{"compound": "HfO2 (hafnium oxide)", "space_group": "Pca21, no. 29", "system": "W atom occupying a Hf lattice site (WHf), net magnetization 2 μB (q = 0), 3 μB (q = -1)", "method": "hybrid DFT (HSE06)", "E(0/1-) - E_VBM [eV]": 4.85, "E_CBM - E(0/1-) [eV]": 1.24}
{"compound": "Al8SbAs7", "space_group": "F-43m, no. 216", "system": "H atom occupying an As lattice site (HAs), ordered-alloy host, Wyckoff position 24g, coordinated by 4 Al atoms (mean bond length 2.47 Å)", "method": "DD-RSH-CAM", "E(2+/0) - E_VBM [eV]": 0.66, "E_CBM - E(2+/0) [eV]": 1.12}
{"compound": "an extra Ca atom in amorphous SiOCN with 11% H", "system": "mean over cells' lowest sites", "method": "r²SCAN+rVV10 on r²SCAN geometries", "remark": "not checked against measurements; the glass is a bond-switching model; a charge between them is left out, as it didn't stay on the guest", "E(2+/0) - E_VBM [eV]": 2.16}
{"compound": "amorphous SiOCN with 11% H and one added Sn atom", "system": "mean over the most stable site of each cell", "method": "HSE06 on r²SCAN geometries", "remark": "not checked against measurements; the glass is a bond-switching model", "E(2+/0) - E_VBM [eV]": 1.98}
{"compound": "wurtzite AlN", "space_group": "P63mc", "system": "Na on Al's site, net spin 1 μB at charge -1 and 0 μB at charge -2", "method": "DD-r²SCAN", "E(1-/2-) - E_VBM [eV]": 2.38, "E_CBM - E(1-/2-) [eV]": 4.26}
{"compound": "2H-molybdenum ditelluride", "system": "Ni interstitial (Ni_i)", "method": "hybrid DFT (HSE06)", "remark": "a lower state may be missing; less sure for a partly filled d or f shell; a charge may not be stable; this method missed its lab check", "E(0/1-) - E_VBM [eV]": 1.14, "E_CBM - E(0/1-) [eV]": 0.07}
{"compound": "Co interstitial in a-GeSe", "system": "mean over the most stable site of each cell", "method": "PBEsol on r²SCAN geometries", "remark": "not checked against measurements; a learned potential made the glass; charge or spin leaves the guest in some cells; an electronic state is unsure", "E(0/1-) - E_VBM [eV]": 0.62}
{"compound": "cubic Y2O3", "space_group": "Ia-3", "system": "Ir on Y's site, on the 8a site with 6 O neighbours at a mean 2.28 Å", "method": "G0W0@r²SCAN + r²SCAN relaxation energies", "remark": "spin-orbit coupling matters here, and is left out; less sure for a partly filled d or f shell; an unsure finite-size correction; the carriers may be the host's own; a charge may not be stable; the host's gap may be too narrow; not converged with the cell's size; not checked against measurements", "E(3-/4-) - E_VBM [eV]": 5.53}
{"compound": "Zn3MgSe4", "space_group": "P-43m, no. 215", "system": "Fe atom occupying a Zn lattice site (FeZn), ordered alloy", "method": "hybrid DFT (HSE06)", "remark": "less sure for a partly filled d or f shell; the host's gap may be too narrow; this method missed its lab check", "E(1+/0) - E_VBM [eV]": 0.43, "E_CBM - E(1+/0) [eV]": 2.21}
{"compound": "wurtzite ZnO", "space_group": "P63mc", "system": "P on O's site", "method": "DD-RSH-CAM", "remark": "an unsure finite-size correction; the host's gap may be too wide; this method missed its lab check", "E(7+/5+) - E_VBM [eV]": 0.83, "E_CBM - E(7+/5+) [eV]": 3.12}
{"compound": "rutile germanium dioxide", "space_group": "P42/mnm, no. 136", "system": "Pd atom occupying a Ge lattice site (PdGe)", "method": "r²SCAN with HSE06 band edges", "remark": "less sure for a partly filled d or f shell; the host's gap may be too narrow", "E(0/1-) - E_VBM [eV]": 3.27, "E_CBM - E(0/1-) [eV]": 0.48}
{"compound": "cubic diamond (carbon)", "system": "substitutional Be impurity next to a substitutional Be impurity (BeC–BeC), ground-state configuration in each charge state", "method": "DD-r²SCAN", "E(0/1-) - E_VBM [eV]": 1.34, "pressure derivative of the (0/-1) level position above the valence-band maximum [meV/GPa]": 6, "linear pressure coefficient of E_CBM − ε(0/-1) [meV/GPa]": 0}
{"compound": "InP (indium phosphide)", "system": "Ni atom occupying an In lattice site (NiIn), net magnetization 3 μB (q = 0), 2 μB (q = -1)", "method": "DD-r²SCAN", "E(0/1-) - E_VBM [eV]": 0.36, "E_CBM - E(0/1-) [eV]": 1.12, "measured": "InP (F-43m): defect level above the valence band 0.48 eV (for Ni, first acceptor, substitutional, DLTS), defect level above the valence band 0.48 eV (for Ni, first acceptor, isolated substitutional, DLTS)"}
{"compound": "bixbyite indium oxide", "system": "Se atom occupying an O lattice site (SeO), net magnetization 0 μB (q = +6), 1 μB (q = +5)", "method": "DFT (r2SCAN)", "remark": "it has rearranged away from the named sites; one charge is never the lowest (negative U); an unsure charge correction; this method missed its lab check", "E(6+/5+) - E_VBM [eV]": 0.03, "E_CBM - E(6+/5+) [eV]": 1.64}
{"compound": "rhombohedral barium titanate", "space_group": "R3m, no. 160", "system": "Fe atom occupying a Ti lattice site (FeTi)", "method": "r²SCAN with HSE06 band edges", "remark": "less sure for a partly filled d or f shell; the host's gap is unsure; this method missed its lab check", "E(1+/1-) - E_VBM [eV]": 1.37, "E_CBM - E(1+/1-) [eV]": 2.59, "E(1-/2-) - E_VBM [eV]": 2.90, "E_CBM - E(1-/2-) [eV]": 1.06}
{"compound": "4H-silicon carbide", "system": "Cl atom occupying a C lattice site next to an As atom occupying a Si lattice site (ClC–AsSi), at the hexagonal Si site and the quasi-cubic C site, total magnetic moment 0 μB (charge +2) and 1 μB (charge +1), metastable state of charge +1", "method": "DFT (r2SCAN)", "remark": "this method missed its lab check", "E(2+/1+) - E_VBM [eV]": 1.93, "E_CBM - E(2+/1+) [eV]": 0.68}
{"compound": "HfZrO4 (HZO)", "space_group": "Pc, no. 7", "system": "vacant O site next to an Y atom occupying a Zr lattice site (VO–YZr), O site, 1 Hf + 2 Zr neighbours at a mean 2.11 Å, net moment 1 μB at charge 0 and 0 μB at charge -1, metastable form at charge -1", "method": "DD-r²SCAN", "remark": "the pair isn't bound at some charges", "E(0/1-) - E_VBM [eV]": 4.87, "E_CBM - E(0/1-) [eV]": 1.46}
{"compound": "α-alumina", "space_group": "R-3c, no. 167", "system": "Hg atom occupying an Al lattice site (HgAl), net magnetization 1 μB (q = -2), 0 μB (q = -3)", "method": "DFT (r2SCAN)", "remark": "this method missed its lab check", "E(2-/3-) - E_VBM [eV]": 6.57, "E_CBM - E(2-/3-) [eV]": 0.58}
{"compound": "alpha-aluminum fluoride", "space_group": "R-3c, no. 167", "system": "Ca atom occupying an Al lattice site (CaAl)", "method": "r²SCAN with HSE06 band edges + a polaron self-interaction correction", "remark": "the host's gap may be too narrow; this method missed its lab check", "E(0/1-) - E_VBM [eV]": 3.06, "E_CBM - E(0/1-) [eV]": 7.46}
{"compound": "Si (silicon)", "system": "Si self-interstitial next to a substitutional Bi impurity (Si_i–Bi_Si), N↑ − N↓ equivalent to 0 μB at q = +1 and 1 μB at q = 0, higher-lying local minimum at q = 0", "method": "hybrid DFT (HSE06)", "E(1+/0) - E_VBM [eV]": 0.96, "E_CBM - E(1+/0) [eV]": 0.18}
{"compound": "CdMg3Te4", "space_group": "P-43m, no. 215", "system": "Au atom occupying a Mg lattice site (AuMg), ordered alloy", "method": "r²SCAN+rVV10 with HSE06 band edges + a polaron self-interaction correction", "remark": "spin-orbit coupling matters here, and is left out; less sure for a partly filled d or f shell; may be too deep; the host's gap may be too narrow; this method missed its lab check", "E(0/1-) - E_VBM [eV]": 1.13, "E_CBM - E(0/1-) [eV]": 1.62}
{"compound": "GaAs (gallium arsenide)", "system": "Li interstitial next to Ga on the As site (Li_i–Ga_As), ground-state configuration in each charge state", "method": "hybrid DFT (HSE06)", "remark": "the spin is unsure", "E(1+/0) - E_VBM [eV]": 0.18, "pressure derivative of the (+1/0) level position above the valence-band maximum [meV/GPa]": -28, "linear pressure coefficient of E_CBM − ε(+1/0) [meV/GPa]": 145}
{"compound": "an extra Ni atom in amorphous MgAl2O4", "system": "mean over cells' lowest sites", "method": "HSE06 on r²SCAN geometries", "remark": "not checked against measurements; a learned potential made the glass", "E(2+/1+) - E_VBM [eV]": 2.53}
{"compound": "YAG (Y3Al5O12)", "space_group": "Ia-3d", "system": "N on O's site", "method": "hybrid DFT (HSE06)", "remark": "the host's gap may be too narrow; not checked against measurements", "E(4+/3+) - E_VBM [eV]": 1.57, "E_CBM - E(4+/3+) [eV]": 4.72, "E(3+/0) - E_VBM [eV]": 1.67, "E_CBM - E(3+/0) [eV]": 4.61}